| compound | space group | theory | result |
|---|---|---|---|
| AgMg3 | Pmmn, no. 59 | r²SCAN | reflectivity (450 nm) 83 %; reflectivity (550 nm) 81 %; reflectivity (633 nm) 81 %; reflectivity (650 nm) 81 % |
| V2Tl5Cl12 | P-1, no. 2 | r²SCAN+U+rVV10 | hull distance 82 meV atom⁻¹; ρ 4.54 g cm⁻³; heat of formation with spin-orbit effects included -1.181 eV/atom |
| CrAg3Au12 | P4/mmm | r²SCAN | Cr 3d orbital occupancy per atom 5.0; Cr 3d-band center vs. EF (occupied states) -1.46 eV; Ag 4d orbital occupancy per atom 9.9; Ag 4d-band center vs. EF (occupied states) -4.58 eV; Au 5d orbital occupancy per atom 9.8; Au 5d-band center vs. EF (occupied states) -4.40 eV |
| KCaCO3F | P-6m2, no. 187 | r²SCAN shifted to the HSE06 gap | static refractive index n(0) 1.54; high-frequency dielectric constant 2.36; optical constant n at 589 nm 1.55; long-wavelength Δn 0.105; birefringence at 589 nm 0.111; constringence 72 |
| C22H18O8 | P-1, no. 2 | r²SCAN+rVV10 | average QTAIM atomic volume of C 9.7 Å3; average QTAIM atomic volume of H 4.7 Å3; average QTAIM atomic volume of O 17.2 Å3 |
| LiTlCuF6 | C2/c | r²SCAN+U | EFG Vzz (Li) -0.054 ×10²¹ V/m²; EFG asymmetry (Li) 0.61; magnitude of the Li quadrupole coupling constant 0.052 MHz; Li NQR frequency ν_NQR (highest line) 0.028 MHz; EFG Vzz (Tl) 13.7 ×10²¹ V/m²; EFG asymmetry (Tl) 0.26 |
| Ag6Cl5F | C2/m, no. 12 | r²SCAN shifted to the HSE06 gap | static refractive index n(0) 2.06; high-frequency dielectric constant 4.26; optical constant n at 589 nm 2.13; long-wavelength Δn 0.002; birefringence at 589 nm 0.002; energy at which direct absorption first reaches 1 per micrometre 3.87 eV |
| Ta4FeSi3 | I4/mcm | r²SCAN | abs(m_spin) on Fe (SOC) 2.63 Bohr magnetons; net μ_spin (SOC) 2.49 μB per formula unit |
| Rb2AgPu3O12 | R-3m | HSE | calculated bandgap 2.15 eV |
| Np2SrS5 | P2_1/c, no. 14 | r²SCAN | EFG Vzz (Sr) 3.91 ×10²¹ V/m²; EFG asymmetry (Sr) 0.40; magnitude of the Sr quadrupole coupling constant 28.9 MHz; Sr NQR frequency ν_NQR (highest line) 4.75 MHz |
| PaOBrCl | R3m, no. 160 | r²SCAN+rVV10 | ħω_p 0.29 eV; RMS Fermi velocity 1.46 ×10⁵ m/s; ρλ 990 ×10⁻¹⁶ Ω m²; ωp,min 0.02 eV; maximum plasma energy ħω_p 0.35 eV; ρλ product along the best axis 661 ×10⁻¹⁶ Ω m² |
| BaGeB2Se6 | P1, no. 1 | r²SCAN | bulk modulus B 38 GPa |